DFT results

1. B1 MgO, scandium on the magnesium site next to a missing oxygen atom, charge 0, spin 1/2, about C2v symmetry, nucleus: Mg with 5 O at 2.10 to 2.12 Å, 4.08 Å from the atom with the most spin: HSE06 hybrid DFT CQ(²⁵Mg) 0.99 MHz, quadrupolar asymmetry parameter ηQ 0.14, Voronoi spin population of the atom -0.021 electrons, local s-channel spin population (PAW-sphere projection) -0.003 electrons, p-projected spin magnetization within the atom's PAW sphere -0.002 electrons